DFT results

crystal, case, functional, remark, result
reduced-density amorphous InGaZnO4 (ρ = 5.53 g cm⁻³), "O atom (bonded to 3 In and 1 Ga at 1.93 to 2.34 Å), defect-free, quenched sample 7", r2SCAN meta-GGA, such values missed their lab check; a learned potential made the glass, ¹⁷O C_Q -1.82 MHz; electric-field-gradient (EFG) asymmetry η 0.54
(101) surface of α-cristobalite SiO2 with a single-silanol density of 4.9 nm⁻², "Cl atom (in Cl3Hf; bonded to Hf; accepting an H bond from O; one of 3 alike) of the adsorbed product of the step O-H* + HfCl4 → O-HfCl3* + HCl, coverage 0.61 per nm²", r2SCAN ΔSCF on r2SCAN+rVV10 geometries, not checked against measurements; the product may have lower forms, "Cl 2p3/2 binding energy shift relative to Cl bonded to Hf in gas-phase HfCl4 -1.28 eV; Cl 2p3/2 CLS in the initial-state approximation, relative to Cl bonded to Hf in isolated HfCl4 molecules -0.61 eV; core-hole screening part of the Cl 2p3/2 CLS relative to Cl bonded to Hf in an isolated HfCl4 molecule -0.67 eV"